[MACE-MPA-0 (machine-learned potential)] Mg2N3P (Cmc21), point defect Co_Mg, 1 out of 12: energy of substitution = 3.40 eV
[vdW-DF-C09] Nb3IrPt2 (P4/mmm), (110) surface, 4.0 Å film: D(E) averaged from about 0.2 eV below to about 0.2 eV above EF = 1.166 states/eV per atom
[DFT-PBEsol] Al3Mo4 (I4/mmm), point defect Pb_Al (next to 8 Al and 6 Mo), 1 out of 15: D(E) averaged from about 0.4 eV below to about 0.4 eV above EF = 0.525 states/eV per atom
[HSE12s] Pb2Sn2S3Te (P-1): calculated widest DOS gap near the Fermi level EF = 0.251 eV, calculated HOMO-LUMO gap = 0.251 eV
[sX-LDA] BIn2P3 (I-4m2), (100)-oriented surface, d_slab = 3.7 Å: calculated direct band gap = 0.852 eV
[DFT-r2SCAN] K2PbSSe (P21/m): cell volume per atom = 36.5 Å³ per atom
[PET-OMat-S (machine-learned potential)] CGeSi (P1), point defect As_Ge (site 3 of 4), 1 out of 8: energy of substitution = 0.57 eV
[DFT-r2SCAN] TiNb2N3 (P-6m2), P substituting for N (next to 6 Nb), 1 in 12: unit-cell edge length a = 2.979 angstrom, lattice parameter c = 8.548 angstrom, mean dopant–neighbour distance over the 6 closest atoms = 2.349 angstrom, relative change in volume per atom = 4.468 %
[DFT-r2SCAN] Bi2Ca3HNa (Immm), (100)-oriented surface, d_slab = 4.6 Å: electron affinity χ = 1.92 eV
[DFT-PBEsol] CrB-type manganese monoboride, (100)-oriented surface, d_slab = 7.3 Å: surface energy σ = 3.94 J/m2
[DFT-r2SCAN] Gd2Ti2O7 (Fd-3m), N substituting for O (next to 4 Gd), 1 in 28 (remark: doubtful): energy of substitution = 6.08 eV
[DFT-r2SCAN] LaAuSn (F-43m), (110) surface, 12.2 Å film: surface energy σ = 1.13 J/m2